{"compound": "4H-SiC", "space_group": "P63mc", "system": "S on C's site next to interstitial F, 4H polytype, charge 0, spin 1/2, on the hexagonal site of C, about Cs symmetry, nucleus: Si with 4 C at 1.87 to 1.89 Å, 3.12 Å from the atom with the most spin, mean of 2 alike", "method": "r2SCAN on HSE06 geometries", "remark": "probably depends on the cell's size; rough, as it's sensitive to the k-mesh; the isotropic part lacks core polarization", "²⁹Si isotropic hyperfine coupling constant [MHz]": -22.5, "anisotropic HF interaction constant b for ²⁹Si (defined by A∥ = a + 2b) [MHz]": -1.52}